tetragonal TaRh$_2$Zn in I4/mmm was studied in r²SCAN, where its lattice constant a equals 4.098 Å, its lattice constant c equals 6.911 Å, its density equals 12.94 g/cm³ and its mean distance to the nearest neighbour equals 2.680 Å.

Within r²SCAN, monoclinic Au$_2$InAlS$_2$Se$_2$ in C2 is found to have a lattice constant a of 8.162 Å, a density of 6.308 g/cm³, a mean distance to the nearest neighbour of 2.365 Å and a β of the conventional cell of 132.9 °.

tetragonal In$_2$GaAlAs$_4$ in I$\bar{4}$ was studied in HSE06, where its lattice constant a equals 5.899 Å, its lattice constant c equals 11.73 Å, its density equals 5.093 g/cm³, its mean distance to the nearest neighbour equals 2.509 Å and its mean distance from As to its 4 nearest neighbours equals 2.552 Å.

Within HSE06+D3, orthorhombic R-13 in Cmc2$_1$ (2 GPa) is found to have a lattice constant a of 6.813 Å, a lattice constant b of 9.217 Å, a lattice constant c of 4.519 Å, a density of 2.445 g/cm³, a mean distance to the nearest neighbour of 1.411 Å and a shortest distance from F to its first shell of neighbours of 1.332 Å.

rhombohedral CaGeIn$_4$O$_8$ in R3m was studied in PBEsol, where its lattice constant a equals 6.665 Å, its lattice constant c equals 15.05 Å, its density equals 6.021 g/cm³ and its mean distance to the nearest neighbour equals 2.053 Å.

Within r²SCAN, LiO in P-62m (+2% uniaxial strain along [1-100]) is found to have a lattice constant a of 5.376 Å, a lattice constant c of 3.951 Å, a density of 2.341 g/cm³, a mean distance to the nearest neighbour of 1.769 Å, a shortest distance from Li to its first shell of neighbours of 1.979 Å and a longest distance from Li to its first shell of neighbours of 2.121 Å. In the lab, unstrained LiO (P63/mmc) shows a density of 2.26 g/cm³.

GaAl3P3Sb in P3m1 was studied in r²SCAN, where its lattice constant a equals 3.974 Å, its lattice constant c equals 13.16 Å, its density equals 3.369 g/cm³ and its mean distance to the nearest neighbour equals 2.406 Å.

Within PBEsol, monoclinic Sn$_3$Ge$_3$Se$_2$S$_2$Te$_2$ in Cm (remark: doubtful: the cells may differ in a second way, such as a distortion that only some of them made, so their differences needn't come from the stated change) is found to have a lattice constant a of 18.06 Å and a β of the conventional cell of 103.7 °.

tetragonal gallium(III) arsenide in P4$_2$/mnm (biaxial ε$_∥$ = +1.2%, (001) plane) was studied in HSE06, where its lattice constant a equals 7.026 Å, its lattice constant c equals 3.997 Å, its density equals 4.870 g/cm³, its mean distance to the nearest neighbour equals 2.455 Å, its shortest distance from Ga to its first shell of neighbours equals 2.455 Å and its longest distance from Ga to its first shell of neighbours equals 2.505 Å. In experiments on unstrained GaAs (zincblende, F-43m), the density is 5.3 g/cm³ (300 K).

Within r²SCAN+D3(BJ), HfZrS4 in P-3m1 (+0.75% biaxial strain in the (0001) plane) is found to have a lattice constant a of 3.672 Å, a lattice constant c of 11.66 Å, a density of 4.853 g/cm³, a mean distance to the nearest neighbour of 2.554 Å, a shortest distance from S to its first shell of neighbours of 2.546 Å and a longest distance from S to its first shell of neighbours of 2.563 Å.

orthorhombic IrNi$_5$ in Cmmm (biaxial ε$_∥$ = -0.75%, (010) plane) was studied in r²SCAN, where its lattice constant a equals 3.548 Å, its lattice constant b equals 10.75 Å, its lattice constant c equals 3.527 Å, its density equals 11.99 g/cm³, its mean distance to the nearest neighbour equals 2.479 Å and its shortest distance from Ni to its first shell of neighbours equals 2.462 Å.

Within r²SCAN, aluminum antimonide is found to have a lattice constant a of 6.177 Å, a density of 4.191 g/cm³, a mean distance to the nearest neighbour of 2.675 Å and a shortest distance from Al to another atom of 2.675 Å. When it is measured, a = 6.14 Å (cubic) and the density is 4.218 g/cm³ (sphalerite).

trigonal SnGeSi$_4$ in P3m1 was studied in r²SCAN, where its lattice constant a equals 4.002 Å, its lattice constant c equals 9.847 Å, its density equals 3.693 g/cm³, its mean distance to the nearest neighbour equals 2.410 Å, its shortest distance from Ge to its first shell of neighbours equals 2.412 Å and its longest distance from Ge to its first shell of neighbours equals 2.438 Å.

tetragonal AgCd$_2$InS$_4$ in I$\bar{4}$2m (1.5 GPa) was studied in HSE06, where its lattice constant a equals 5.857 Å, its lattice constant c equals 11.45 Å, its density equals 4.867 g/cm³, its mean distance to the nearest neighbour equals 2.488 Å, its shortest distance from Ag to its first shell of neighbours equals 2.555 Å and its longest distance from Ag to its first shell of neighbours equals 2.555 Å.

Within HSE06+D3, CaMgAsCl in R-3m (at 3 GPa) is found to have a lattice constant a of 4.253 Å, a lattice constant c of 34.70 Å, a density of 3.203 g/cm³, a mean distance to the nearest neighbour of 2.657 Å, a shortest distance from Ca to its first shell of neighbours of 2.723 Å and a longest distance from Ca to its first shell of neighbours of 3.022 Å.

Within HSE06, monoclinic LaAlSe$_2$ in Pm is found to have a lattice constant a of 4.252 Å, a lattice constant b of 4.159 Å, a lattice constant c of 5.914 Å, a density of 5.458 g/cm³, a mean distance to the nearest neighbour of 2.636 Å and a mean distance from Se to its nearest neighbour of 2.512 Å.